Simulation summary

TiAgCuAl(110) surface (P4mm), 6.0 Å slab
functional: TM
vacuum work function: 4.3 eV

AgIn8(100) surface (I4/mmm), 19.6 Å slab
functional: DFT-PBEsol
vacuum work function: 3.9 eV

Zr3CoSi2(001) surface (Pnma), 10.3 Å slab
functional: DFT-PBEsol
vacuum work function: 4.1 eV

nickel(II) telluride (R3m), atomically thin sheet, N = 2 layers
functional: r2SCAN+rVV10+SOC
vacuum work function: 4.7 eV

MgHf5N6(010) surface (C2/m), 4.7 Å slab
functional: DFT (r2SCAN)
vacuum work function: 3.6 eV

CaLaSi2 (Cmcm), (001) surface, 6.6 Å film
functional: GAM
vacuum work function: 3.4 eV

PtPb2(100) surface (I4/mcm), 10.5 Å slab
functional: SOGGA
vacuum work function: 3.7 eV

BaMgAu2Ga (I-4m2), (100) surface, 4.4 Å film
functional: DFT-PBEsol
vacuum work function: 2.8 eV

Co2NiGa3(110) surface (P4/mmm), 7.9 Å slab
functional: DFT-PBEsol
vacuum work function: 4.9 eV

tantalum diboride(100) surface (I4_1/amd), 7.9 Å slab
functional: DFT-PBEsol
vacuum work function: 5.1 eV
expt.: TaB2 (P6/mmm): work function 4.09 eV (298 K)

NbW2Mo(110) surface (F-43m), 6.7 Å slab
functional: DFT (r2SCAN)
vacuum work function: 4.7 eV

La2PdZn(110) surface (P2_1/m), 10.6 Å slab
functional: DFT (r2SCAN)
vacuum work function: 3.8 eV

Ca2Mg3Ir (P63/mmc), (10-10) surface, 5.1 Å film
functional: mBEEF
vacuum work function: 2.9 eV

HfTi4C2N3 (I4mm), (110) surface, 4.3 Å film
functional: hybrid DFT (HSE06)
vacuum work function: 2.6 eV

Ba2SrCa (P4mm), (110) surface, 6.8 Å film
functional: DFT (r2SCAN)
vacuum work function: 2.4 eV

TaV2Ru (F-43m), (110) surface, 4.3 Å film
functional: hybrid DFT (HSE06)
vacuum work function: 4.5 eV

Ti4RuCoCu2 (P4mm), (110) surface, 10.8 Å film
functional: DFT-PBEsol
vacuum work function: 4.4 eV

Nb2CSSe, neutral Nb vacancy (V_Nb) (6-fold site) in a sheet, 35-atom supercell
functional: MVS
remark: doubtful
vacuum work function: 5.6 eV

La5AgZn4, (110) slab, thickness ~8 Å, Li replacing the outermost Ag atoms
functional: DFT (r2SCAN)
vacuum work function: 3.1 eV

PdNiAuIn2 (P3m1), (11-20) surface, 4.3 Å film
functional: r2SCAN+rVV10
vacuum work function: 4.5 eV

LaNbMnGe2(100) surface (I-4m2), 8.1 Å slab
functional: rev-vdW-DF2
vacuum work function: 4.0 eV

Ti5PdSb2(100) surface (I4/mcm), 10.4 Å slab
functional: r2SCAN+SOC
vacuum work function: 4.3 eV

Ta8Sn (I4/mmm), (110) surface, 6.9 Å film
functional: hybrid DFT (HSE06)
vacuum work function: 4.9 eV

ZrTi2SnSe8 (C2/m), atomically thin sheet, N = 2 layers
functional: r2SCAN+D3(BJ)
vacuum work function: 5.9 eV